According to r2SCAN+rVV10, rhombohedral Pb3Sb2Te2S4 in R-3m has a computed electronic band gap of 0.41 eV.
At the PET-MAD, harmonic (on a structure that the potential relaxed and DFT didn't) level, tetragonal Be3CdTe4 in I-42m shows a MLIP-predicted lowest ω_opt(Γ) (< 0 if imaginary) of 69 cm-1, a maximum phonon frequency at Γ from a machine-learned interatomic potential (no NAC) of 474 cm-1, a lowest phonon frequency at cell-doubling wavevectors from a machine-learning potential (negative if imaginary) of 49 cm-1, a largest imaginary phonon frequency from a machine-learning potential (given as negative, 0 if none) of 0 cm-1, a highest phonon frequency from a machine-learned interatomic potential of 474 cm-1 and a ⟨ω_ph⟩ (ML potential) of 221 cm-1.